Compound  Symmetry  System  Functional  Remark  γ_surf [J/m2]
(100) Nb2CuSi2 surface  Immm  7.3 Å film  PET-OMAD-S (machine-learned potential)  -  2.48
(010) Y2FeC2 surface  C2/m  10.0 Å film  r²SCAN  -  1.24
(110) Ag2CuIn4 surface  C2/m  4.1 Å film  BEEF-vdW  doubtful: it includes the strain energy of another functional's geometry  0.59
CoCu4Al5  C2/m  (100) surface, 5.0 Å film  SevenNet-0 (machine-learned potential)  -  1.39
Mg2CdZn2S5  I-4m2  (100) surface, 5.9 Å film  HSE  -  0.54
(100) TaRuRhGe surface  I-4m2  6.0 Å film  HSE12s+SOC  doubtful: it includes the strain energy of another functional's geometry  2.74
(100) TaAsO5 surface  P4/n  13.3 Å film  OFR2  doubtful: it includes the strain energy of another functional's geometry  1.18
(100) Ni2GaGe2 surface  Pmmn  6.0 Å film  HSE  doubtful: it includes the strain energy of another functional's geometry  1.01
(110) Zr2Pt2AlBi surface  I-42d  6.7 Å film  r²SCAN+SOC  doubtful: it includes the strain energy of another functional's geometry  1.71
(100) Ca2Zn3 surface  P4/mbm  14.1 Å film  GGA-PBEsol  -  0.70
(110) Li2Ta3N5 surface  C2/m  7.7 Å film  SG4  doubtful: it includes the strain energy of another functional's geometry  1.50
GaAl3As2Sb2  P3m1  (11-20) surface, 10.4 Å film  GGA-PBEsol  -  0.53
(010) Pt2Cu surface  Cmcm  11.5 Å film  r²SCAN  -  2.34
(0001) Ni3Cu2Al surface  P-3m1  6.2 Å film  BEEF-vdW  doubtful: it includes the strain energy of another functional's geometry  1.89
(001) IrCo2 surface  C2/m  5.8 Å film  SevenNet-l3i5 (machine-learned potential)  -  2.60
(11-20) ScAuIn surface  P-6m2  11.6 Å film  r²SCAN  -  1.25
(11-20) MnIr3 surface  P-6m2  4.0 Å film  GGA-PBEsol  -  3.41
(110) HfZrMoZn surface  P4mm  4.8 Å film  r²SCAN-L  doubtful: it includes the strain energy of another functional's geometry  1.79
(100) YCoRuGe2 surface  I-4m2  4.0 Å film  MACE-MPA-0 (machine-learned potential)  -  1.51
(110) Mn2FePdNi2 surface  P4mm  5.8 Å film  HSE  doubtful: it includes the strain energy of another functional's geometry  1.63
(100) Ni7In3 surface  C2/m  19.5 Å film  BLYP  doubtful: it includes the strain energy of another functional's geometry  0.71
(110) Ta3Si surface  I-4  14.4 Å film  optB88-vdW  doubtful: it includes the strain energy of another functional's geometry  2.51
(110) LaTeO4F surface  C2/m  11.8 Å film  GGA-PBEsol  -  0.45
(11-20) K2Hg2AsSb surface  P3m1  9.3 Å film  GGA-PBEsol  -  0.34
(100) Ta2Mo surface  C2/m  12.0 Å film  EAM (force field)  -  2.45
(001) NiAl12 surface  Im-3  3.7 Å film  r²SCAN+rVV10  -  1.17
BaRhIn2  Cmcm  (001) surface, 4.0 Å film  PET-OMAD-S (machine-learned potential)  -  0.89
Ru4RhNi  P3m1  (11-20) surface, 8.0 Å film  r²SCAN+rVV10  doubtful: it includes the strain energy of another functional's geometry  3.60
MoCo5  P-62m  (10-10) surface, 15.1 Å film  EAM (force field)  -  2.06
(311) fluorite protactinium(IV) oxide surface  -  8.1 Å film  GGA-PBEsol  -  1.95
(100) Sc3Pd2 surface  P4/mbm  10.9 Å film  GGA-PBEsol  -  1.56
(010) Pb3TeO4I2 surface  Amm2  5.7 Å film  HISS+SOC  doubtful: it includes the strain energy of another functional's geometry  0.32